Q: What does r²SCAN on r²SCAN+rVV10 geometries give for the reaction Si-N + NH3 → Si-NH2 + H-N of one molecule with one Si-N bond in H-containing amorphous SiBCN (8 at.% H, simulated as Si28B24N54C8H10) (for one 1.74 Å bond chosen as representative, with 4 N around the Si under attack and 1 B plus 2 Si around the leaving N, at 116° and 121° to the bond) (remark: not checked against measurements; the glass is a bond-switching model; other bonds change too; this glass's gap and easiest reactions may be those of defects)?
A: The relative energy ΔE of the reactant complex (free gas + empty glass = 0) is 0.67 eV.

Task: estimate the DFT (r2SCAN) result for a Zn atom (bonded to 4 O at 1.93 to 2.05 Å) in a-InZnO (In:Zn = 1:5) (defect-free quenched configuration #1) (remark: such values missed their lab check; a learned potential made the glass).
Answer: zinc-67 quadrupolar coupling C_Q 19.3 MHz and electric field gradient asymmetry parameter 0.61